{"formula": "Cu₄Ga₂ScZr", "sg": "P6̄m2", "case": "neutral Sc-on-Ga antisite, 32-atom supercell, elemental reference states", "xc": "SOGGA", "remark": "doubtful: it includes the strain energy of another functional's geometry", "E_f [eV]": 1.28}
{"formula": "NaCu3ZrTe2S2", "sg": "Cmm2", "xc": "r2SCAN", "hole effective mass (harmonic mean over directions) [mₑ]": 0.514, "VRH shear modulus G [GPa]": 18.20, "E_VRH [GPa]": 47.56, "Poisson's ratio (Voigt–Reuss–Hill average)": 0.306, "longitudinal sound speed in the polycrystalline material [km s⁻¹]": 3.649, "transverse elastic wave velocity in the polycrystal [km s⁻¹]": 1.928}
{"formula": "CoFe₁₂NiPt₂", "sg": "I4/mmm", "xc": "SCAN", "net spin moment [μB/atom]": 2.39}
{"formula": "Co₂MoSi₃", "sg": "R3m", "xc": "GW (G₀W₀@r2SCAN)", "theoretical maximum bandgap in the neighbourhood of the Fermi energy [eV]": 0.560, "theoretical HOMO-LUMO energy gap ΔE_HL [eV]": 0.560}